First-principles data

We ran r2SCAN on TiMo₂ [Fmmm] and found that its average volume of titanium atoms by Bader partitioning is 11.4 Å3 and its average volume of molybdenum atoms by Bader partitioning is 17.9 Å3.
When Ba(AsF₆)₂ [P-1] is calculated with r2SCAN+rVV10, the average volume of barium atoms by Bader partitioning is 22.8 Å3, the average volume of arsenic atoms by Bader partitioning is 5.1 Å3 and the average volume of fluorine atoms by Bader partitioning is 13.5 Å3.
We ran r2SCAN+rVV10 on Fr₆I₅Br [C2/m] and found that its average volume of francium atoms by Bader partitioning is 47.6 Å3, its average volume of iodine atoms by Bader partitioning is 63.5 Å3 and its average volume of bromine atoms by Bader partitioning is 50.5 Å3.
We ran r2SCAN on CaAgGa₆ [P4/mmm] and found that its average volume of calcium atoms by Bader partitioning is 15.3 Å3, its average volume of silver atoms by Bader partitioning is 19.9 Å3 and its average volume of gallium atoms by Bader partitioning is 20.4 Å3.
We ran r2SCAN on glaserite-type K₃ScV₂O₈ and found that its average volume of potassium atoms by Bader partitioning is 18.7 Å3, its average volume of scandium atoms by Bader partitioning is 8.4 Å3, its average volume of vanadium atoms by Bader partitioning is 7.4 Å3 and its average volume of oxygen atoms by Bader partitioning is 16.7 Å3.
We ran r2SCAN+U on CeGd₂TaO₇ [Cmcm] and found that its average volume of cerium atoms by Bader partitioning is 17.8 Å3, its average volume of gadolinium atoms by Bader partitioning is 14.3 Å3, its average volume of tantalum atoms by Bader partitioning is 9.1 Å3 and its average volume of oxygen atoms by Bader partitioning is 14.1 Å3.
We ran r2SCAN on CaRuVO₆ [P-31c] and found that its average volume of calcium atoms by Bader partitioning is 12.2 Å3, its average volume of ruthenium atoms by Bader partitioning is 9.8 Å3, its average volume of vanadium atoms by Bader partitioning is 6.2 Å3 and its average volume of oxygen atoms by Bader partitioning is 13.6 Å3.
When Mg₂O(SO₄) [C2/m] is calculated with r2SCAN, the average volume of magnesium atoms by Bader partitioning is 5.0 Å3, the average volume of sulfur atoms by Bader partitioning is 3.4 Å3 and the average volume of oxygen atoms by Bader partitioning is 16.7 Å3.